Calculated properties

Crystal  Functional  Remark  Closest Cl(ads)–Sc(surf) contact [angstrom]  Shortest Si(adsorbate)–Si(surface) bond length [angstrom]  Closest Si(ads)–Sc(surf) contact [angstrom]  Closest C(ads)–Sc(surf) contact [angstrom]  Closest H(ads)–Sc(surf) contact [angstrom]  Cl–Si bond distance in the adsorbate [angstrom]
cyclo[CH(SiCl)CHCHCHCH] adsorbed on Sc/Si-terminated ScSi(010) (axes c < a < b)  rev-vdW-DF2  the program warned about an electronic state; some starts fell apart, so it may be short-lived  2.53  2.54  2.60  2.15  1.98  2.37